Computed values

compound  symmetry  case  method  specific surface energy [J m⁻²]
Rh3Al4  R-3m  (0001) surface, 6.7 Å film  MACE-MPA-0 (machine-learned potential)  1.40